Computed values

Crystal, System, Functional, Remark, Result
amorphous Al0.6Si0.4O1.7 on InGaP2, -, r2SCAN with hybrid band edges, a learned potential made the glass; this method failed its lab check, ΔE_c (barrier for electrons) 2.999 eV; ΔE_v (barrier for holes) 3.40 eV
Cmcm HfGe2(010) on R3m MoS2(0001), -, r2SCAN+rVV10, -, smallest cross-interface atomic separation 2.40 Å; potential step due to the interface dipole -0.92 eV
orthorhombic GdAlO3(100)/cubic CdS(110) interface, -, r2SCAN+rVV10 with HSE06 band edges, 4f levels left out, ΔE_v (GdAlO3 relative to CdS) -1.61 eV; ΔE_c (GdAlO3 relative to CdS) 3.12 eV
"tetragonal ZnGeAs2(100)/tetragonal Si3Ge(110) [diamond structure (100)] interface, lattice match 2", -, r2SCAN+rVV10, not checked against measurements, ΔE_v (ZnGeAs2 relative to Si3Ge) 0.30 eV; ΔE_c (ZnGeAs2 relative to Si3Ge) 0.43 eV
orthorhombic CoB(110) deposited on triclinic Ca2V2O7(001), -, r2SCAN+rVV10, -, smallest cross-interface atomic separation 1.38 Å; potential step due to the interface dipole -0.17 eV
tetragonal Mn2Au(001) deposited on cubic Sr3SnO(100), -, r2SCAN+rVV10, -, ideal work of separation 1.95 J m-2; smallest cross-interface atomic separation 2.78 Å; CPD 1.69 eV
LaC2/AlGaAs2(110), -, r2SCAN with HSE06 band edges, this method failed its lab check, electron barrier height 0.57 eV; hole barrier height 1.17 eV
polar orthorhombic hafnia-structured HfO2(210)–Cr(110) interface, -, r2SCAN+rVV10, -, separation between the metal and substrate slabs 1.72 Å
orthorhombic Fe3Al2Si4(001) deposited on rhombohedral MgCN2(01-12), -, r2SCAN+rVV10, -, smallest cross-interface atomic separation 1.85 Å; potential step due to the interface dipole 1.49 eV
Pd3P on 3C-SiC(001), -, r²SCAN, -, interface energy E_int 1.20 J m-2
tetragonal Ir3Si(101) deposited on M-LiTa3O8(010), -, r2SCAN+rVV10, -, smallest cross-interface atomic separation 1.75 Å; potential step due to the interface dipole -0.13 eV
H_i at the TiN(111)/Si(111) interface, 1.95×10¹⁴ atoms/cm², r²SCAN, another sort of site lies lower; the contact is strongly strained; an idealized interface; this method failed its lab check, "energy of the interstitial configuration in the interior of silicon, measured from the primary interface site 2.27 eV; energy change on moving from the main interface site to an interstitial site in the interface 0.00 eV; energy difference between the Si-substitutional interface site and the main interface site (former minus latter) -0.11 eV; interstitial site energy in the bulk-like region of TiN, referenced to the main interfacial site 3.25 eV"
"crystalline Zr on an a-Al2O3 substrate, with 4.5 interfacial O atoms per nm²", -, r²SCAN, a learned potential made the glass, workfunction of the detached gate metal 3.675 eV; unrelaxed work of adhesion 2.820 J m-2
Ti2CCl2/1L-GaSe contact, -, r2SCAN+rVV10 with HSE06 band edges, "this method failed a lab check: a barrier's change between two contacts, against spectra", electron barrier height 1.349 eV; hole barrier height 1.639 eV
TiCr2/Ge(100), -, r2SCAN with HSE06 band edges, this method failed its lab check, electron barrier height 0.50 eV; hole barrier height 0.15 eV
ZrGe2/AlN(10-10), -, r²SCAN, -, interface energy E_int 2.20 J m-2
crystalline TiVN2 on amorphous Al2O3 with 7 O/nm² between them, -, r²SCAN, a learned potential made the glass; this method failed its lab check, effective work function 5.767 eV
cubic TiCoSb(100)/tetragonal Cu2ZnGeSe4(001) interface, -, r2SCAN+rVV10 with HSE06 band edges, -, ΔE_v (TiCoSb relative to Cu2ZnGeSe4) -0.12 eV; ΔE_c (TiCoSb relative to Cu2ZnGeSe4) 0.49 eV
orthorhombic ScSi(010) deposited on rhombohedral Bi2Te3(0001), -, r2SCAN+rVV10, this method failed a lab check: work of separation, ideal work of separation 0.99 J m-2
Tl(0001)/1L-ZrS2 contact, -, r2SCAN+rVV10 with HSE06 band edges, "this method failed a lab check: a barrier's change between two contacts, against spectra", electron barrier height 0.278 eV; hole barrier height 1.708 eV
SiO2(amorphous)/HfO2(largely crystalline) with a layer of 75% Nb–25% Sc mixed oxide, -, r²SCAN, a learned potential made the glass, ΔV_th -0.205 V; thickness added by the inserted layer 3.042 Å; energy per cation relative to the crystalline oxide 0.061 eV
body-centered cubic W(111)/corundum-type Cr2O3(0001) interface, -, r2SCAN+rVV10 with HSE06 band edges, this method failed a lab check: a barrier's change between two metals on one substrate, electron barrier height 1.75 eV; hole barrier height 2.80 eV
monoclinic Ta2O5(111)/monoclinic ScNbO4(010) interface, -, r2SCAN+rVV10 with HSE06 band edges, -, ΔE_v (Ta2O5 relative to ScNbO4) 0.23 eV; ΔE_c (Ta2O5 relative to ScNbO4) -0.22 eV
hexagonal Zn(10-10) deposited on tetragonal Mo5Si3(101), -, r2SCAN+rVV10, -, ideal work of separation 3.01 J m-2; smallest cross-interface atomic separation 2.49 Å; CPD -0.17 eV